First-principles data

compound & system & method & remark & core-level Co 2p3/2 binding energy (from the Fermi level, calibrated to one measured line) [eV] \\
\hline
bare (0001)-oriented cobalt surface & surface Co atom (bonded to 9 Co, and to N of the adsorbate; 0.3 Å above the adsorbate-free surface's top heavy atom) beside intact adsorbed NMe3, surface coverage 1.19 nm⁻² & r²SCAN ΔSCF on r²SCAN+rVV10 geometries & its lab check passed, but had no case like this; its calibration, in a metal, may not carry over; about the mean of a spin-split line & 778.31 \\
uncovered (111) face of CoSi2 with a terminal silicon–cobalt–silicon trilayer & surface Co atom (bonded to 7 Si, and to W of the adsorbate; 0.3 Å below the adsorbate-free surface's top heavy atom) beside reacted WCl6 (split into Cl5W (on Co and Si) and Cl (on Si)), surface coverage 0.91 nm⁻² & r²SCAN ΔSCF on r²SCAN+rVV10 geometries & its lab check passed, but had no case like this; its calibration, in a metal, may not carry over; other products may be lower & 778.88 \\